Computed values

hexagonal lanthanum zinc germanide (LaZnGe) (P63/mmc, #194); PBEsol (remark: without LO-TO splitting); ω_max(Γ) 247 cm-1
monoclinic C5H5Br5 (P21/c, #14), at 2 GPa; r2SCAN+D3(BJ) (remark: without LO-TO splitting); ω_max(Γ) 3160 cm-1
rhombohedral F3 O3 Rb3 Te1 (R3, #146); PBEsol (remark: without LO-TO splitting); ω_max(Γ) 758 cm-1
tetragonal As1 P3 Sb4 Ti8 (I4/mmm, #139); MACE-MPA-0 (machine-learned potential) (remark: without LO-TO splitting); ω_max(Γ) 332 cm-1